Computed values

r²SCAN run on VIr₃ (Pm3̄m, #221) finished: F_vib(50 K) = 30 meV atom⁻¹, F_vib(100 K) = 26 meV atom⁻¹, F_vib(200 K) = 8 meV atom⁻¹, F_vib(298 K) = -21 meV atom⁻¹, F_vib(600 K) = -154 meV atom⁻¹, F_vib(1000 K) = -390 meV atom⁻¹
r²SCAN+U run on Ag₂CuFeF₇ (C2/c, #15) finished: F_vib(50 K) = 42 meV atom⁻¹, F_vib(100 K) = 38 meV atom⁻¹, F_vib(200 K) = 20 meV atom⁻¹, F_vib(298 K) = -7 meV atom⁻¹, F_vib(600 K) = -132 meV atom⁻¹, F_vib(1000 K) = -354 meV atom⁻¹
r²SCAN run on Cu3NbSe2S2 (Cmm2) finished: F_vib(50 K) = 34 meV atom⁻¹, F_vib(100 K) = 30 meV atom⁻¹, F_vib(200 K) = 11 meV atom⁻¹, F_vib(298 K) = -18 meV atom⁻¹, F_vib(600 K) = -150 meV atom⁻¹, F_vib(1000 K) = -384 meV atom⁻¹
r²SCAN run on MnC₄N₆ (manganese(II) dicyanamide) (P4₂/mnm, #136) finished: F_vib(50 K) = 118 meV atom⁻¹, F_vib(100 K) = 115 meV atom⁻¹, F_vib(200 K) = 104 meV atom⁻¹, F_vib(298 K) = 86 meV atom⁻¹, F_vib(600 K) = 0.0 meV atom⁻¹, F_vib(1000 K) = -162 meV atom⁻¹
r²SCAN run on Ca₂Ti₂SnO₈ (C2/m, #12) finished: F_vib(50 K) = 68 meV atom⁻¹, F_vib(100 K) = 67 meV atom⁻¹, F_vib(200 K) = 59 meV atom⁻¹, F_vib(298 K) = 44 meV atom⁻¹, F_vib(600 K) = -37 meV atom⁻¹, F_vib(1000 K) = -201 meV atom⁻¹
r²SCAN+rVV10 run on (H₃O)₂ZrF₆ (C2/c, #15) finished: F_vib(50 K) = 159 meV atom⁻¹, F_vib(100 K) = 158 meV atom⁻¹, F_vib(200 K) = 150 meV atom⁻¹, F_vib(298 K) = 138 meV atom⁻¹, F_vib(600 K) = 72 meV atom⁻¹, F_vib(1000 K) = -59 meV atom⁻¹
r²SCAN+rVV10 run on Cs₂RbAs₂Cl₉ (P3̄m1, #164) finished: F_vib(50 K) = 22 meV atom⁻¹, F_vib(100 K) = 15 meV atom⁻¹, F_vib(200 K) = -13 meV atom⁻¹, F_vib(298 K) = -53 meV atom⁻¹, F_vib(600 K) = -217 meV atom⁻¹, F_vib(1000 K) = -494 meV atom⁻¹
r²SCAN+rVV10 run on mackinawite (FeS) (P4/nmm) finished: F_vib(50 K) = 42 meV atom⁻¹, F_vib(100 K) = 40 meV atom⁻¹, F_vib(200 K) = 26 meV atom⁻¹, F_vib(298 K) = 2 meV atom⁻¹, F_vib(600 K) = -112 meV atom⁻¹, F_vib(1000 K) = -321 meV atom⁻¹
r²SCAN run on Ba₄PdTi₂O₁₀ (Cmce, #64) finished: F_vib(50 K) = 56 meV atom⁻¹, F_vib(100 K) = 54 meV atom⁻¹, F_vib(200 K) = 41 meV atom⁻¹, F_vib(298 K) = 20 meV atom⁻¹, F_vib(600 K) = -82 meV atom⁻¹, F_vib(1000 K) = -274 meV atom⁻¹
r²SCAN run on O3-NaScO₂ (R3̄m, #166) finished: F_vib(50 K) = 62 meV atom⁻¹, F_vib(100 K) = 61 meV atom⁻¹, F_vib(200 K) = 54 meV atom⁻¹, F_vib(298 K) = 39 meV atom⁻¹, F_vib(600 K) = -44 meV atom⁻¹, F_vib(1000 K) = -210 meV atom⁻¹
r²SCAN run on GeV₄Se₄S₄ (F4̄3m, #216) finished: F_vib(50 K) = 40 meV atom⁻¹, F_vib(100 K) = 37 meV atom⁻¹, F_vib(200 K) = 22 meV atom⁻¹, F_vib(298 K) = -3 meV atom⁻¹, F_vib(600 K) = -120 meV atom⁻¹, F_vib(1000 K) = -334 meV atom⁻¹
r²SCAN run on NaSi₂N₃ (Cmc2₁, #36) finished: F_vib(50 K) = 100 meV atom⁻¹, F_vib(100 K) = 99 meV atom⁻¹, F_vib(200 K) = 95 meV atom⁻¹, F_vib(298 K) = 86 meV atom⁻¹, F_vib(600 K) = 27 meV atom⁻¹, F_vib(1000 K) = -101 meV atom⁻¹
r²SCAN run on stannite Cu₂HgSnSe₄ finished: F_vib(50 K) = 22 meV atom⁻¹, F_vib(100 K) = 15 meV atom⁻¹, F_vib(200 K) = -11 meV atom⁻¹, F_vib(298 K) = -50 meV atom⁻¹, F_vib(600 K) = -210 meV atom⁻¹, F_vib(1000 K) = -484 meV atom⁻¹
r²SCAN run on LuCuO₂ (P6₃/mmc, #194) finished: F_vib(50 K) = 55 meV atom⁻¹, F_vib(100 K) = 51 meV atom⁻¹, F_vib(200 K) = 37 meV atom⁻¹, F_vib(298 K) = 14 meV atom⁻¹, F_vib(600 K) = -94 meV atom⁻¹, F_vib(1000 K) = -293 meV atom⁻¹
r²SCAN run on Mn₂AlCr₃Se₈ (R3̄m, #166) finished: F_vib(50 K) = 33 meV atom⁻¹, F_vib(100 K) = 30 meV atom⁻¹, F_vib(200 K) = 12 meV atom⁻¹, F_vib(298 K) = -16 meV atom⁻¹, F_vib(600 K) = -145 meV atom⁻¹, F_vib(1000 K) = -375 meV atom⁻¹
r²SCAN+U run on Ba₂FeNbO₆ (BFN) (P6₃/mmc, #194) finished: F_vib(50 K) = 55 meV atom⁻¹, F_vib(100 K) = 53 meV atom⁻¹, F_vib(200 K) = 41 meV atom⁻¹, F_vib(298 K) = 21 meV atom⁻¹, F_vib(600 K) = -80 meV atom⁻¹, F_vib(1000 K) = -269 meV atom⁻¹
r²SCAN+rVV10 run on Pb₂HgO₂Cl₂ (C2/m, #12) finished: F_vib(50 K) = 31 meV atom⁻¹, F_vib(100 K) = 25 meV atom⁻¹, F_vib(200 K) = 0.0 meV atom⁻¹, F_vib(298 K) = -36 meV atom⁻¹, F_vib(600 K) = -187 meV atom⁻¹, F_vib(1000 K) = -445 meV atom⁻¹
r²SCAN run on NdHO (P4/nmm) finished: F_vib(50 K) = 89 meV atom⁻¹, F_vib(100 K) = 87 meV atom⁻¹, F_vib(200 K) = 78 meV atom⁻¹, F_vib(298 K) = 62 meV atom⁻¹, F_vib(600 K) = -17 meV atom⁻¹, F_vib(1000 K) = -173 meV atom⁻¹
r²SCAN run on SrCu(SO₄)₂ (P1̄, #2) finished: F_vib(50 K) = 89 meV atom⁻¹, F_vib(100 K) = 87 meV atom⁻¹, F_vib(200 K) = 77 meV atom⁻¹, F_vib(298 K) = 60 meV atom⁻¹, F_vib(600 K) = -22 meV atom⁻¹, F_vib(1000 K) = -183 meV atom⁻¹
r²SCAN+U run on Mn₂SiO₄ (manganese(II) orthosilicate) (Pnma, #62) finished: F_vib(50 K) = 75 meV atom⁻¹, F_vib(100 K) = 73 meV atom⁻¹, F_vib(200 K) = 65 meV atom⁻¹, F_vib(298 K) = 49 meV atom⁻¹, F_vib(600 K) = -32 meV atom⁻¹, F_vib(1000 K) = -195 meV atom⁻¹
r²SCAN run on Sr2CuZn2P3 (P63/mmc) finished: F_vib(50 K) = 33 meV atom⁻¹, F_vib(100 K) = 29 meV atom⁻¹, F_vib(200 K) = 11 meV atom⁻¹, F_vib(298 K) = -17 meV atom⁻¹, F_vib(600 K) = -148 meV atom⁻¹, F_vib(1000 K) = -380 meV atom⁻¹
r²SCAN run on Mg₂RhIrO₆ (R3, #146) finished: F_vib(50 K) = 71 meV atom⁻¹, F_vib(100 K) = 70 meV atom⁻¹, F_vib(200 K) = 64 meV atom⁻¹, F_vib(298 K) = 50 meV atom⁻¹, F_vib(600 K) = -26 meV atom⁻¹, F_vib(1000 K) = -182 meV atom⁻¹
r²SCAN+U run on BaMn(BO₃)₂ (R3̄, #148) finished: F_vib(50 K) = 96 meV atom⁻¹, F_vib(100 K) = 95 meV atom⁻¹, F_vib(200 K) = 87 meV atom⁻¹, F_vib(298 K) = 74 meV atom⁻¹, F_vib(600 K) = 2 meV atom⁻¹, F_vib(1000 K) = -144 meV atom⁻¹
r²SCAN run on Ba₃SrRu₂O₉ (C2/c, #15) finished: F_vib(50 K) = 53 meV atom⁻¹, F_vib(100 K) = 50 meV atom⁻¹, F_vib(200 K) = 35 meV atom⁻¹, F_vib(298 K) = 12 meV atom⁻¹, F_vib(600 K) = -98 meV atom⁻¹, F_vib(1000 K) = -301 meV atom⁻¹
r²SCAN+rVV10 run on MgCd₂ZnSe₄ (I4̄, #82) finished: F_vib(50 K) = 27 meV atom⁻¹, F_vib(100 K) = 21 meV atom⁻¹, F_vib(200 K) = -3 meV atom⁻¹, F_vib(298 K) = -38 meV atom⁻¹, F_vib(600 K) = -188 meV atom⁻¹, F_vib(1000 K) = -446 meV atom⁻¹
r²SCAN run on chalcopyrite GaAlN₂ finished: F_vib(50 K) = 89 meV atom⁻¹, F_vib(100 K) = 88 meV atom⁻¹, F_vib(200 K) = 83 meV atom⁻¹, F_vib(298 K) = 73 meV atom⁻¹, F_vib(600 K) = 10 meV atom⁻¹, F_vib(1000 K) = -126 meV atom⁻¹
r²SCAN run on SrNbF₆ (R3̄m, #166) finished: F_vib(50 K) = 41 meV atom⁻¹, F_vib(100 K) = 36 meV atom⁻¹, F_vib(200 K) = 16 meV atom⁻¹, F_vib(298 K) = -13 meV atom⁻¹, F_vib(600 K) = -143 meV atom⁻¹, F_vib(1000 K) = -373 meV atom⁻¹
r²SCAN run on Ge (germanium) (P4₃2₁2, #96) finished: F_vib(50 K) = 32 meV atom⁻¹, F_vib(100 K) = 28 meV atom⁻¹, F_vib(200 K) = 10 meV atom⁻¹, F_vib(298 K) = -19 meV atom⁻¹, F_vib(600 K) = -152 meV atom⁻¹, F_vib(1000 K) = -386 meV atom⁻¹
r²SCAN+rVV10 run on RbAgZrSeS₂ (P2₁/m, #11) finished: F_vib(50 K) = 28 meV atom⁻¹, F_vib(100 K) = 23 meV atom⁻¹, F_vib(200 K) = 1 meV atom⁻¹, F_vib(298 K) = -33 meV atom⁻¹, F_vib(600 K) = -178 meV atom⁻¹, F_vib(1000 K) = -429 meV atom⁻¹
r²SCAN run on V3S4 (C2/m) finished: F_vib(50 K) = 47 meV atom⁻¹, F_vib(100 K) = 46 meV atom⁻¹, F_vib(200 K) = 35 meV atom⁻¹, F_vib(298 K) = 15 meV atom⁻¹, F_vib(600 K) = -85 meV atom⁻¹, F_vib(1000 K) = -277 meV atom⁻¹
r²SCAN+rVV10 run on C₈H₁₀Mn₃N₈O₁₀ (P2₁/c, #14) finished: F_vib(50 K) = 168 meV atom⁻¹, F_vib(100 K) = 167 meV atom⁻¹, F_vib(200 K) = 160 meV atom⁻¹, F_vib(298 K) = 149 meV atom⁻¹, F_vib(600 K) = 90 meV atom⁻¹, F_vib(1000 K) = -31 meV atom⁻¹
r²SCAN run on L12 ScIn₃ finished: F_vib(50 K) = 20 meV atom⁻¹, F_vib(100 K) = 14 meV atom⁻¹, F_vib(200 K) = -13 meV atom⁻¹, F_vib(298 K) = -52 meV atom⁻¹, F_vib(600 K) = -215 meV atom⁻¹, F_vib(1000 K) = -491 meV atom⁻¹